Calculated properties

## hydroxylated monoclinic ZrO2(001), with 7.5 bridging OH per nm², recoil ejection of H from the surface, kick along the outward normal to the H atom, which has 1 H-O bond to the surface and is outermost, 1.07 nm² cell at 0 K, one trajectory after a recoil of 6.695 eV
r²SCAN molecular dynamics results
site-projected magnetic moment of the H (atomic spheres) at 1.56 fs: 0.00 Bohr magnetons
site-projected magnetic moment of the H (atomic spheres) at 3.48 fs: 0.00 Bohr magnetons
site-projected magnetic moment of the H (atomic spheres) at 6.55 fs: 0.29 Bohr magnetons
site-projected magnetic moment of the H (atomic spheres) at 11.37 fs: 0.37 Bohr magnetons
site-projected magnetic moment of the H (atomic spheres) at 16.3 fs: 0.38 Bohr magnetons